Relaxed structures from a DFT study of interstitial O near the interface of Al2O3 on GaN(0001)

They can include metastable forms and reference structures, such as a clean host or a free molecule. Learned potentials proposed many of the starting structures, and made any amorphous part.

A periodic cell (Al52Ga75H4N75O80), relaxed in r2SCAN:
286
Lattice="11.4785 0 0 -0.4415 11.47 0 -0.3313 -0.3754 23.6772" pbc="T T T"
N 7.86 5.501 0.032
N 0.796 10.088 0.036
N 8.746 2.46 0.109
N 2.528 4.007 0.076
N 10.958 4.791 0.136
N 6.961 8.559 0.149
N 6.541 0.172 0.232
N 0.335 1.691 0.183
N 4.748 6.268 0.167
N 3.904 9.36 0.188
N 1.678 7.057 0.269
N 10.041 7.84 0.29
N 9.154 10.897 0.279
Ga 5.16 1.482 0.671
Ga 2.163 2.188 0.689
Ga 7.361 3.74 0.67
Ga 4.325 4.463 0.738
Ga 2.547 10.626 0.746
Ga 10.478 3.012 0.773
Ga 1.23 5.234 0.823
Ga 9.57 6.013 0.8
Ga 6.555 6.754 0.768
Ga 3.478 7.571 0.821
Ga 0.337 8.361 0.835
Ga 5.665 9.829 0.828
Ga 10.966 11.341 0.792
Ga 8.299 0.737 0.853
Ga 8.681 9.093 0.882
N 2.119 2.187 2.65
N 5.186 1.436 2.661
N 10.509 2.983 2.724
N 7.417 3.731 2.665
N 4.34 4.482 2.69
N 9.597 6.033 2.748
N 6.523 6.795 2.726
N 2.539 10.614 2.708
N 10.949 11.38 2.733
N 8.286 0.701 2.779
N 1.231 5.253 2.786
N 3.424 7.556 2.761
N 0.34 8.338 2.771
N 8.713 9.103 2.804
N 5.64 9.855 2.764
Ga 0.364 1.703 3.348
Ga 5.669 3.201 3.324
Ga 2.585 3.956 3.34
Ga 4.757 6.266 3.349
Ga 6.507 0.184 3.373
Ga 3.434 0.928 3.357
Ga 8.74 2.488 3.382
Ga 10.916 4.766 3.387
Ga 7.825 5.503 3.357
Ga 1.657 7.054 3.394
Ga 10.042 7.817 3.391
Ga 6.948 8.573 3.405
Ga 3.864 9.35 3.38
Ga 0.791 10.123 3.399
Ga 9.175 10.893 3.397
N 2.93 3.734 5.212
N 6.527 0.166 5.322
N 3.449 0.853 5.311
N 0.347 1.693 5.299
N 8.796 2.465 5.339
N 5.771 3.165 5.276
N 10.793 4.817 5.337
N 7.784 5.527 5.311
N 4.751 6.299 5.303
N 1.608 7.126 5.349
N 10.027 7.837 5.348
N 6.955 8.596 5.348
N 3.863 9.314 5.333
N 0.769 10.14 5.344
N 9.174 10.889 5.345
Ga 5.189 1.431 5.947
Ga 4.512 4.479 5.908
Ga 11.368 -0.063 5.989
Ga 8.288 0.691 5.967
Ga 2.095 2.095 6.02
Ga 10.562 2.995 5.989
Ga 7.47 3.72 5.966
Ga 9.496 6.078 5.974
Ga 6.499 6.821 5.957
Ga 3.407 7.535 5.962
Ga 0.29 8.401 5.995
Ga 8.715 9.119 5.984
Ga 5.621 9.867 5.966
Ga 2.551 10.586 5.987
Ga 0.928 5.512 6.063
N 1.985 4.094 6.321
N 4.404 4.497 7.848
N -0.111 -0.09 7.947
N 8.285 0.672 7.927
N 5.179 1.43 7.901
N 7.433 3.733 7.922
N 9.534 6.054 7.929
N 6.506 6.83 7.902
N 3.381 7.535 7.912
N 8.732 9.103 7.935
N 5.614 9.876 7.918
N 2.527 10.574 7.936
N 2.112 2.039 8
N 10.539 2.979 7.957
N 0.296 8.354 7.951
O 0.964 5.474 8.128
Ga 2.577 3.924 8.243
Ga 5.653 3.2 8.524
Ga 4.746 6.282 8.496
Ga 6.954 8.619 8.537
Ga 6.506 0.197 8.575
Ga 3.454 0.859 8.62
Ga 0.344 1.656 8.645
Ga 8.745 2.443 8.556
Ga 7.782 5.537 8.577
Ga 10.023 7.81 8.606
Ga 3.859 9.333 8.553
Ga 0.763 10.118 8.625
Ga 9.174 10.882 8.595
Ga 10.737 4.761 8.665
Ga 1.639 7.189 8.66
N 2.559 3.994 10.333
N 4.756 6.324 10.414
N 6.467 0.256 10.533
N 8.728 2.451 10.495
N 5.611 3.235 10.455
N 7.783 5.536 10.54
N 6.964 8.667 10.469
N 3.839 9.366 10.49
N 9.198 10.886 10.543
N 3.403 0.902 10.569
N 0.313 1.628 10.629
N 10.83 4.748 10.597
N 1.675 7.051 10.595
N 10.043 7.757 10.556
N 0.778 10.025 10.587
Ga 4.325 4.549 11.014
Ga 1.213 5.207 10.956
Ga 2.107 2.233 11.096
Ga 7.374 3.716 11.058
Ga 6.478 6.869 11.093
Ga 3.478 7.588 11.113
Ga 8.746 9.114 11.116
Ga 5.609 9.927 11.088
Ga 8.264 0.669 11.199
Ga 5.115 1.52 11.215
Ga 10.46 2.918 11.171
Ga 2.52 10.596 11.225
Ga 9.501 6.033 11.308
Ga 0.305 8.251 11.282
Ga -0.529 11.272 11.321
H 8.301 0.615 12.732
O 1.119 5.022 12.802
O 1.871 2.459 12.942
O 7.315 3.354 12.881
O 4.772 4.79 12.867
O 6.564 7.389 12.855
O 3.878 7.516 12.907
O 9.055 8.962 12.941
O 5.299 10.017 12.897
O 4.683 2.001 13.008
O 10.42 2.995 13.102
O -0.265 10.692 13.111
O 2.533 10.786 13.098
O 9.02 6.136 13.156
O 0.203 7.838 13.164
Al 8.122 7.673 13.686
Al 5.62 3.355 13.752
Al 0.583 3.556 13.755
Al 5.279 8.405 13.824
Al 8.745 2.913 13.9
Al 4.045 6.055 13.909
Al 0.855 6.367 13.914
Al 4.124 10.916 13.99
Al 10.554 9.186 14.097
Al 2.994 2.356 14.347
Al 1.129 11.082 14.318
O 2.44 6.185 14.739
O 8.685 1.341 14.762
O -0.255 5.254 14.84
Al 9.366 5.75 14.929
O 6.953 8.634 14.866
O 5.586 0.478 15.002
O 4.155 3.646 14.975
O 4.254 9.435 15
O 3.139 0.707 15.149
O 5.072 6.853 15.08
O 9.63 7.643 15.114
O 0.473 0.746 15.207
O 6.67 2.989 15.226
O 8.975 4.043 15.182
O 0.7 9.559 15.232
O 9.446 10.266 15.233
O 1.468 3.091 15.268
Al 10.19 0.521 15.379
Al 7.057 1.188 15.593
O 7.536 5.966 15.675
Al 7.961 9.656 15.944
Al 6.493 7.332 16.14
Al 7.46 4.241 16.287
Al 4.539 0.861 16.492
Al 2.473 6.528 16.472
Al 0.708 2.031 16.598
Al -0.1 5.17 16.642
O 7.265 11.106 16.57
Al 4.331 3.979 16.709
Al 4.096 9.193 16.692
O 10.378 1.559 16.793
O 0.761 6.681 16.816
O 2.65 8.226 16.854
Al 0.956 8.945 16.874
O 9.761 5.849 16.962
Al 9.588 7.629 17.043
O 7.951 8.296 17.098
O 6.175 1.466 17.209
O 3.829 2.376 17.262
O 5.913 4.535 17.363
O 3.199 5.222 17.402
O 5.341 8.073 17.367
O 10.732 8.917 17.441
O 0.165 3.656 17.471
O 4.007 10.787 17.478
O 8.514 3.843 17.765
Al 9.534 2.461 18.01
Al 7.147 0.373 18.083
O 1.549 1.412 18.109
O 1.539 9.82 18.449
O 8.512 1.185 18.742
Al 9.065 5.372 18.702
Al 3.294 2.314 18.948
O 9.677 7.218 19.015
Al 5.073 7.685 19.075
Al 10.285 9.342 19.115
Al 1.554 -0.033 19.168
Al 5.888 4.636 19.192
O 5.923 10.807 19.268
O -0.617 11.055 19.285
Al 0.334 3.499 19.352
O 2.16 3.681 19.373
O 10.719 4.976 19.427
Al 2.924 5.333 19.373
O 4.643 6.014 19.409
O 1.657 6.648 19.439
O 3.751 8.826 19.432
O 8.697 10.141 19.375
Al 4.11 10.664 19.379
O 10.576 2.234 19.453
O 3.4 0.6 19.6
Al 1.941 8.454 19.646
Al 9.884 0.531 19.68
O 4.816 3.262 19.664
O 7.533 5.206 19.703
Al -0.21 6.68 19.829
O 6.504 8.101 19.942
Al 7.128 9.69 19.868
O 0.104 8.511 20.083
O 1.586 -0.291 21.124
O 6.744 2.091 21.332
O 0.534 3.633 21.302
O 3.038 5.155 21.303
O 3.984 10.625 21.333
O 9.343 0.65 21.408
Al 5.243 2.936 21.545
O 5.801 4.774 21.527
O 2.039 8.642 21.469
O 3.407 2.287 21.556
O 8.969 3.865 21.581
Al 7.6 5.135 21.646
O 10.779 6.32 21.563
O 7.246 9.766 21.638
Al 3.162 0.459 21.673
O 8.019 6.925 21.725
O 4.831 7.644 21.738
O 10.028 9.272 21.746
Al 0.479 9.593 21.768
Al 8.353 2.143 21.902
Al 2.235 3.648 21.855
Al 10.614 4.52 21.93
Al 6.632 8.076 21.89
Al 4.477 5.899 21.985
Al 3.663 9.003 22.011
Al 9.625 7.535 22.142
Al 8.769 10.492 22.137
H -0.027 1.298 22.839
H 6.247 -0.237 22.888
H 1.34 6.694 22.926
N 3.094 0.505 23.644
N 5.27 2.859 23.639

A periodic cell (Al52Ga75H4N75O80, charge +1, net moment 1 μB), relaxed in r2SCAN:
286
Lattice="11.4785 0 0 -0.4415 11.47 0 -0.3313 -0.3754 23.6772" pbc="T T T"
N 7.861 5.503 0.033
N 0.797 10.089 0.046
N 8.742 2.459 0.107
N 2.531 4.011 0.07
N 10.949 4.788 0.12
N 6.963 8.566 0.149
N 6.535 0.176 0.234
N 0.332 1.689 0.182
N 4.753 6.283 0.152
N 3.901 9.367 0.192
N 1.681 7.066 0.256
N 10.044 7.839 0.297
N 9.153 10.899 0.282
Ga 5.156 1.488 0.665
Ga 2.156 2.191 0.667
Ga 7.362 3.742 0.661
Ga 4.341 4.478 0.699
Ga 2.545 10.631 0.747
Ga 8.295 0.737 0.846
Ga 10.473 3.01 0.762
Ga 1.218 5.247 0.778
Ga 9.572 6.011 0.794
Ga 6.56 6.761 0.757
Ga 3.479 7.575 0.812
Ga 0.34 8.361 0.837
Ga 5.666 9.833 0.824
Ga 10.964 11.337 0.791
Ga 8.683 9.094 0.878
N 5.174 1.448 2.668
N 2.102 2.198 2.653
N 10.502 2.973 2.722
N 7.415 3.734 2.664
N 4.367 4.509 2.651
N 1.219 5.259 2.744
N 6.54 6.804 2.719
N 2.535 10.63 2.721
N 10.947 11.373 2.737
N 8.277 0.696 2.778
N 9.608 6.024 2.751
N 3.425 7.562 2.762
N 0.352 8.328 2.782
N 8.721 9.098 2.804
N 5.638 9.86 2.765
Ga 2.6 3.982 3.195
Ga 3.421 0.948 3.348
Ga 0.346 1.693 3.346
Ga 5.665 3.216 3.31
Ga 7.833 5.506 3.349
Ga 4.778 6.29 3.331
Ga 6.495 0.19 3.368
Ga 8.727 2.483 3.367
Ga 10.922 4.751 3.371
Ga 1.666 7.035 3.393
Ga 10.049 7.81 3.386
Ga 6.955 8.582 3.397
Ga 3.861 9.36 3.371
Ga 0.789 10.116 3.4
Ga 9.168 10.889 3.391
N 3.003 4.105 5.079
N 6.488 0.184 5.323
N 3.389 0.953 5.325
N 0.275 1.636 5.307
N 8.756 2.45 5.329
N 5.75 3.191 5.277
N 10.82 4.761 5.342
N 7.808 5.526 5.312
N 4.812 6.374 5.292
N 10.043 7.817 5.348
N 6.965 8.622 5.343
N 3.846 9.347 5.33
N 9.145 10.873 5.342
N 1.633 7.028 5.372
N 0.767 10.109 5.352
Ga 4.618 4.583 5.929
Ga 8.26 0.676 5.967
Ga 5.17 1.46 5.958
Ga 10.499 2.947 5.986
Ga 7.467 3.725 5.964
Ga 9.53 6.056 5.97
Ga 6.551 6.854 5.959
Ga 3.423 7.554 5.956
Ga 0.316 8.345 5.993
Ga 8.725 9.103 5.984
Ga 5.616 9.876 5.964
Ga 2.536 10.613 5.983
Ga 10.888 11.345 5.998
Ga 1.958 1.981 6.114
N 2.121 3.906 6.098
Ga 0.967 5.384 6.058
N 4.383 4.524 7.844
N 8.272 0.665 7.926
N 5.154 1.447 7.906
N 7.423 3.737 7.918
N 9.572 6.032 7.926
N 6.529 6.83 7.903
N 3.397 7.545 7.906
N 0.314 8.316 7.949
N 8.74 9.088 7.935
N 5.611 9.879 7.915
N 2.515 10.598 7.933
N 11.361 -0.114 7.955
N 2.048 2.071 8.043
N 10.522 2.956 7.954
O 1.069 5.364 8.057
Ga 2.602 3.915 8.317
Ga 5.647 3.213 8.531
Ga 4.767 6.307 8.509
Ga 6.958 8.625 8.543
Ga 6.49 0.201 8.578
Ga 3.433 0.875 8.636
Ga 8.724 2.436 8.564
Ga 7.804 5.535 8.582
Ga 1.665 7.16 8.647
Ga 10.033 7.797 8.611
Ga 3.854 9.35 8.553
Ga 0.761 10.094 8.632
Ga 9.16 10.867 8.605
Ga 0.29 1.627 8.695
Ga 10.757 4.729 8.663
N 2.573 3.983 10.361
N 4.765 6.324 10.419
N 6.46 0.257 10.528
N 8.725 2.449 10.497
N 5.612 3.241 10.452
N 7.794 5.534 10.539
N 6.964 8.669 10.47
N 3.834 9.368 10.486
N 9.192 10.882 10.548
N 3.393 0.904 10.573
N 10.848 4.739 10.586
N 1.68 7.032 10.577
N 10.046 7.751 10.556
N 0.776 10.014 10.589
N 0.304 1.618 10.656
Ga 4.339 4.553 11.038
Ga 1.223 5.198 10.979
Ga 2.101 2.225 11.131
Ga 7.375 3.718 11.066
Ga 6.489 6.87 11.101
Ga 3.483 7.589 11.114
Ga 8.746 9.108 11.124
Ga 5.607 9.928 11.091
Ga 8.256 0.665 11.206
Ga 5.114 1.522 11.217
Ga 10.453 2.915 11.191
Ga 2.515 10.593 11.233
Ga 9.51 6.029 11.314
Ga 0.31 8.238 11.283
Ga -0.536 11.257 11.338
H 8.287 0.608 12.737
O 1.119 5.027 12.812
O 7.312 3.354 12.881
O 4.777 4.792 12.878
O 6.573 7.39 12.858
O 3.881 7.518 12.904
O 9.062 8.957 12.943
O 5.298 10.019 12.896
O 4.691 1.997 12.996
O 1.859 2.466 12.964
O 10.409 3.007 13.107
O -0.263 10.691 13.118
O 2.532 10.789 13.099
O 9.028 6.13 13.156
O 0.213 7.835 13.16
Al 8.129 7.67 13.697
Al 5.616 3.345 13.759
Al 0.565 3.573 13.78
Al 5.285 8.409 13.83
Al 8.732 2.914 13.913
Al 4.05 6.062 13.914
Al 0.86 6.373 13.928
Al 4.124 10.92 13.992
Al 10.557 9.185 14.107
Al 1.131 11.084 14.331
Al 2.967 2.362 14.38
O 2.448 6.185 14.743
O 8.683 1.337 14.761
O -0.249 5.242 14.841
Al 9.369 5.747 14.937
O 6.957 8.637 14.867
O 5.581 0.485 15.003
O 4.153 3.635 14.98
O 4.256 9.439 15.001
O 5.078 6.86 15.08
O 9.636 7.64 15.113
O 0.47 0.746 15.218
O 3.131 0.705 15.154
O 6.678 2.989 15.224
O 8.978 4.042 15.191
O 0.7 9.554 15.232
O 9.446 10.265 15.237
O 1.458 3.096 15.286
Al 10.186 0.521 15.388
Al 7.057 1.185 15.597
O 7.54 5.969 15.672
Al 7.961 9.659 15.95
Al 6.497 7.335 16.145
Al 7.459 4.244 16.29
Al 4.538 0.862 16.497
Al 2.478 6.531 16.476
Al 0.699 2.033 16.613
Al -0.095 5.171 16.647
O 7.263 11.109 16.574
Al 4.329 3.978 16.714
Al 4.098 9.195 16.693
O 10.371 1.566 16.799
O 0.762 6.687 16.802
O 2.654 8.228 16.857
Al 0.957 8.941 16.876
O 9.766 5.848 16.962
Al 9.59 7.627 17.048
O 7.953 8.295 17.099
O 6.172 1.47 17.21
O 3.823 2.375 17.262
O 5.91 4.54 17.36
O 3.197 5.221 17.407
O 5.343 8.075 17.369
O 10.733 8.916 17.442
O 0.168 3.662 17.483
O 4.007 10.789 17.48
O 8.509 3.847 17.77
Al 9.523 2.462 18.019
Al 7.141 0.377 18.087
O 1.547 1.419 18.12
O 1.537 9.819 18.451
O 8.507 1.184 18.75
Al 9.064 5.373 18.706
Al 3.286 2.313 18.946
O 9.677 7.213 19.013
Al 5.074 7.689 19.078
Al 10.289 9.349 19.113
Al 1.555 -0.033 19.171
Al 5.886 4.64 19.189
O 5.921 10.806 19.27
O -0.616 11.06 19.285
Al 0.331 3.496 19.358
O 2.158 3.682 19.387
O 10.712 4.972 19.448
Al 2.92 5.336 19.373
O 4.641 6.019 19.418
O 1.651 6.651 19.434
O 3.749 8.829 19.438
O 8.7 10.142 19.382
Al 4.11 10.665 19.381
O 10.57 2.235 19.457
O 3.398 0.6 19.605
Al 1.94 8.455 19.648
Al 9.883 0.531 19.682
O 4.813 3.265 19.66
O 7.528 5.213 19.703
Al -0.213 6.682 19.833
O 6.507 8.102 19.943
Al 7.129 9.693 19.868
O 0.101 8.514 20.088
O 1.584 -0.291 21.13
O 6.739 2.081 21.327
O 0.53 3.625 21.306
O 3.033 5.163 21.303
O 3.984 10.629 21.338
O 9.346 0.652 21.413
Al 5.244 2.933 21.531
O 5.8 4.773 21.528
O 2.037 8.641 21.474
O 3.41 2.288 21.558
O 8.959 3.863 21.576
Al 7.597 5.139 21.639
O 10.78 6.324 21.568
O 7.246 9.772 21.64
Al 3.162 0.46 21.667
O 8.02 6.928 21.731
O 4.833 7.655 21.738
Al 2.236 3.649 21.837
O 10.031 9.273 21.759
Al 0.477 9.592 21.769
Al 8.349 2.141 21.894
Al 10.605 4.52 21.907
Al 6.634 8.082 21.886
Al 4.479 5.909 21.966
Al 3.662 9.008 22.01
Al 9.626 7.536 22.146
Al 8.77 10.493 22.136
H -0.035 1.291 22.838
H 6.239 -0.23 22.89
H 1.347 6.724 22.912
N 3.091 0.51 23.648
N 5.275 2.857 23.631

A periodic cell (Al52Ga75H4N75O80, charge +2), relaxed in r2SCAN:
286
Lattice="11.4785 0 0 -0.4415 11.47 0 -0.3313 -0.3754 23.6772" pbc="T T T"
N 7.873 5.495 0.042
N 0.801 10.073 0.043
N 8.748 2.452 0.107
N 2.541 3.992 0.072
N 10.96 4.779 0.123
N 4.767 6.282 0.134
N 6.972 8.558 0.147
N 6.542 0.169 0.231
N 0.323 1.671 0.163
N 3.913 9.358 0.188
N 1.692 7.054 0.255
N 10.053 7.825 0.304
N 9.153 10.884 0.281
Ga 2.15 2.153 0.617
Ga 5.162 1.478 0.651
Ga 7.371 3.734 0.655
Ga 4.364 4.479 0.654
Ga 6.573 6.755 0.749
Ga 2.55 10.614 0.732
Ga 8.302 0.728 0.84
Ga 10.479 3.003 0.755
Ga 1.229 5.238 0.765
Ga 9.586 5.998 0.801
Ga 3.492 7.568 0.799
Ga 0.35 8.346 0.837
Ga 5.676 9.826 0.816
Ga 10.964 11.318 0.78
Ga 8.69 9.081 0.876
N 2.09 2.138 2.61
N 4.396 4.52 2.614
N 5.175 1.448 2.663
N 10.511 2.966 2.725
N 7.419 3.729 2.669
N 6.56 6.798 2.717
N 2.54 10.609 2.71
N 10.948 11.346 2.729
N 8.284 0.69 2.777
N 1.271 5.221 2.752
N 9.642 6 2.767
N 3.441 7.556 2.755
N 0.372 8.299 2.786
N 8.734 9.082 2.805
N 5.649 9.858 2.762
Ga 2.652 3.899 3.032
Ga 3.425 0.921 3.323
Ga 0.332 1.664 3.328
Ga 5.665 3.217 3.295
Ga 7.855 5.5 3.343
Ga 4.796 6.297 3.315
Ga 6.5 0.19 3.358
Ga 8.731 2.479 3.358
Ga 10.969 4.731 3.382
Ga 1.694 7.012 3.393
Ga 10.064 7.796 3.385
Ga 6.966 8.579 3.392
Ga 3.873 9.354 3.358
Ga 0.795 10.096 3.39
Ga 9.168 10.874 3.384
N 3.021 4.046 4.969
N 6.478 0.211 5.316
N 3.377 0.94 5.303
N 0.217 1.596 5.295
N 8.729 2.469 5.326
N 5.669 3.242 5.278
N 7.838 5.529 5.311
N 4.835 6.417 5.284
N 6.972 8.634 5.34
N 3.856 9.365 5.321
N 0.767 10.101 5.348
N 9.129 10.864 5.338
N 10.915 4.746 5.378
N 1.667 7.03 5.384
N 10.058 7.808 5.351
N 2.055 3.832 5.747
Ga 5.145 1.475 5.946
Ga 4.582 4.674 5.934
Ga 8.255 0.681 5.959
Ga 1.912 1.916 6.047
Ga 10.481 2.938 5.989
Ga 7.437 3.744 5.956
Ga 9.568 6.045 5.973
Ga 6.58 6.869 5.956
Ga 3.446 7.592 5.962
Ga 0.327 8.342 5.994
Ga 8.731 9.095 5.983
Ga 5.624 9.893 5.955
Ga 2.534 10.608 5.974
Ga 10.867 11.315 5.996
Ga 1.033 5.426 6.151
N 4.291 4.55 7.835
N 8.272 0.675 7.916
N 5.144 1.47 7.892
N 7.399 3.754 7.906
N 9.593 6.032 7.928
N 6.529 6.833 7.9
N 3.404 7.577 7.912
N 8.75 9.093 7.934
N 5.615 9.894 7.905
N 2.509 10.631 7.926
N -0.106 -0.098 7.955
N 2.046 2.176 7.966
N 10.509 2.963 7.954
N 0.326 8.312 7.952
O 1.141 5.327 8.094
Ga 5.624 3.24 8.513
Ga 2.605 3.931 8.534
Ga 4.763 6.333 8.521
Ga 6.962 8.638 8.54
Ga 6.489 0.217 8.563
Ga 3.419 0.915 8.611
Ga 8.705 2.446 8.561
Ga 7.81 5.546 8.582
Ga 10.04 7.803 8.621
Ga 3.859 9.386 8.557
Ga 0.764 10.102 8.636
Ga 9.162 10.88 8.605
Ga 0.291 1.652 8.687
Ga 10.754 4.724 8.681
Ga 1.686 7.188 8.676
N 5.608 3.268 10.428
N 4.767 6.335 10.426
N 6.462 0.267 10.505
N 3.38 0.932 10.547
N 8.723 2.461 10.489
N 2.578 3.99 10.466
N 7.799 5.545 10.534
N 6.969 8.681 10.463
N 3.836 9.387 10.486
N 9.195 10.895 10.544
N 10.854 4.747 10.595
N 1.686 7.045 10.595
N 10.053 7.76 10.562
N 0.781 10.024 10.589
N 0.318 1.636 10.651
Ga 1.21 5.225 11.026
Ga 7.374 3.73 11.065
Ga 4.364 4.571 11.085
Ga 6.499 6.885 11.101
Ga 3.49 7.609 11.126
Ga 8.75 9.12 11.127
Ga 5.615 9.941 11.086
Ga 8.253 0.677 11.199
Ga 5.126 1.534 11.188
Ga 2.103 2.216 11.209
Ga 10.449 2.92 11.197
Ga 2.519 10.615 11.229
Ga 9.509 6.04 11.324
Ga 0.312 8.255 11.302
Ga -0.535 11.267 11.336
H 8.275 0.617 12.729
O 1.105 5.043 12.842
O 7.305 3.372 12.876
O 4.772 4.796 12.91
O 6.583 7.403 12.854
O 3.884 7.527 12.909
O 9.07 8.966 12.942
O 5.314 10.022 12.89
O 4.748 1.973 12.95
O 1.834 2.476 13.027
O 10.387 3.014 13.105
O -0.257 10.707 13.112
O 2.541 10.827 13.093
O 9.027 6.136 13.157
O 0.219 7.851 13.177
Al 8.137 7.681 13.701
Al 5.601 3.323 13.762
Al 0.513 3.605 13.815
Al 5.297 8.413 13.835
Al 8.707 2.915 13.917
Al 4.042 6.08 13.932
Al 0.849 6.388 13.964
Al 4.14 10.922 13.97
Al 10.562 9.203 14.113
Al 1.13 11.125 14.332
Al 2.873 2.394 14.494
O 8.664 1.333 14.755
O -0.272 5.229 14.84
O 2.444 6.194 14.763
Al 9.35 5.746 14.943
O 6.963 8.641 14.87
O 5.551 0.496 15.008
O 4.134 3.61 14.992
O 4.252 9.444 14.991
O 5.087 6.874 15.077
O 9.645 7.637 15.113
O 3.079 0.728 15.187
O 0.439 0.776 15.206
O 6.674 2.989 15.22
O 8.977 4.034 15.199
O 0.704 9.6 15.236
O 9.443 10.263 15.239
O 1.394 3.134 15.344
Al 10.159 0.52 15.389
Al 7.039 1.182 15.601
O 7.536 5.963 15.664
Al 7.96 9.659 15.963
Al 6.504 7.335 16.148
Al 7.458 4.239 16.297
Al 4.518 0.857 16.504
Al 2.449 6.518 16.505
Al 0.649 2.01 16.646
O 7.254 11.112 16.574
Al 4.334 3.974 16.727
Al -0.126 5.12 16.651
Al 4.085 9.183 16.683
O 10.337 1.515 16.831
O 0.748 6.601 16.834
O 2.62 8.23 16.854
Al 0.97 9.037 16.89
O 9.747 5.84 16.967
Al 9.61 7.624 17.045
O 7.965 8.287 17.099
O 6.155 1.468 17.212
O 3.808 2.375 17.269
O 5.913 4.539 17.363
O 3.211 5.22 17.421
O 5.335 8.069 17.365
O 10.753 8.916 17.443
O 0.083 3.616 17.513
O 3.991 10.778 17.472
O 8.501 3.84 17.78
Al 9.524 2.462 18.041
Al 7.134 0.382 18.091
O 1.528 1.414 18.134
O 1.55 9.843 18.467
Al 9.062 5.372 18.709
O 8.491 1.187 18.769
Al 3.28 2.313 18.954
O 9.693 7.222 19.014
Al 5.077 7.685 19.077
Al 10.28 9.328 19.121
Al 1.541 -0.027 19.197
Al 5.891 4.639 19.193
O 5.911 10.8 19.26
O -0.623 11.042 19.3
Al 0.316 3.48 19.381
O 2.146 3.679 19.388
Al 2.921 5.33 19.375
O 4.645 6.016 19.436
O 1.66 6.647 19.442
O 3.749 8.82 19.433
O 8.694 10.135 19.378
Al 4.101 10.658 19.369
O 10.559 2.217 19.489
O 10.703 4.966 19.47
O 3.396 0.602 19.609
Al 1.944 8.451 19.65
Al 9.871 0.513 19.684
O 4.81 3.266 19.659
O 7.531 5.215 19.708
Al -0.202 6.677 19.833
O 6.514 8.095 19.937
Al 7.12 9.692 19.864
O 0.111 8.513 20.09
O 1.585 -0.292 21.138
O 6.744 2.071 21.324
O 0.532 3.614 21.318
O 3.036 5.154 21.306
O 3.991 10.623 21.329
O 9.344 0.637 21.42
Al 5.251 2.926 21.52
O 5.81 4.763 21.529
O 2.044 8.638 21.476
O 3.416 2.283 21.558
O 8.961 3.858 21.583
Al 7.605 5.132 21.637
O 10.794 6.323 21.575
O 7.24 9.767 21.637
Al 3.173 0.452 21.653
O 8.027 6.92 21.736
O 4.842 7.655 21.733
Al 2.24 3.641 21.831
O 10.03 9.261 21.759
Al 0.48 9.582 21.762
Al 8.354 2.131 21.888
Al 10.607 4.519 21.902
Al 4.489 5.909 21.941
Al 6.641 8.076 21.879
Al 3.671 9.004 22.002
Al 8.767 10.479 22.134
Al 9.633 7.527 22.151
H -0.069 1.269 22.82
H 6.248 -0.237 22.887
H 1.354 6.712 22.911
N 3.104 0.49 23.634
N 5.289 2.845 23.624
